r2SCAN ΔSCF on r2SCAN+rVV10 geometries run on clean Al(111), surface Al atom (bonded to H and 9 Al; level with the adsorbate-free surface's top heavy atom) beside the adsorbed product of the step B2H6 → H* + B2H5* (B2H6 dissociates at its B-H bond), 0.91 nm⁻² coverage (remark: its lab check passed, but had no case like this; the product may have lower forms) finished: Al 2p3/2 core-level binding energy (CLBE, Fermi-level reference, aligned to one measured peak) = 72.75 eV, EB(Al 2p3/2) − EB(substrate Al 2p3/2) = 0.10 eV, initial-state contribution to the substrate-referenced aluminum 2p3/2 binding-energy shift = 0.19 eV, ΔBE_final(Al 2p3/2) vs. substrate peak = -0.09 eV
PBEsol ΔSCF on r2SCAN+rVV10 geometries run on hydroxylated α-Al2O3(0001) (5.1 terminal OH/nm², 5.1 bridging OH/nm²), surface Al atom (bonded to 3 O, and to Cl of the adsorbate; 1.7 Å below the adsorbate-free surface's top heavy atom) beside reacted SiH2Cl2 (split into ClH3OSi (with OH from the slab, with no bond to the surface) and Cl (on Al)), 0.73 nm⁻² coverage (remark: its lab check passed, but had no case like this; its calibration, in a metal, may not carry over; other products may be lower) finished: Al 2p3/2 binding energy (referenced to the vacuum level of the adsorbate-free surface, calibrated to one measured line) = 79.59 eV